Calculated properties

Crystal  Case  Functional  Remark  Result
CCHCHCCHCHCH2CO adsorbed on the Rh (211) facet  -  r2SCAN+rVV10//rev-vdW-DF2  the same calculation in rev-vdW-DF2 missed its lab check; the slab's lower magnetic state isn't used  formation energy relative to CH4(g), H2O(g) and H2(g) 7.84 eV
OCCHCO adsorbed on Ru(10-11)  -  optB88-vdW//rev-vdW-DF2  the same calculation in rev-vdW-DF2 missed its lab check  formation energy relative to H2O(g), CH4(g) and H2(g) 2.63 eV
interstitial H in a non-crystalline In-Ga-Zn mixed oxide (In:Ga:Zn = 2:1:1 by moles of metal)  mean over 4 sites with 1 In + 1 Ga + 1 Zn around the hydroxyl's O, Fermi level at the conduction band minimum, against ½H2  HSE06  a learned potential made the glass; not checked against measurements  formation energy in charge state +1 -0.92 eV
MoH2Cp adsorbed on Si-terminated hexagonal MoSi2(10-11)  -  RPBE//rev-vdW-DF2  the same calculation in rev-vdW-DF2 missed its lab check  formation energy (reference species: Mo(s), CH4(g), H2(g)) 5.04 eV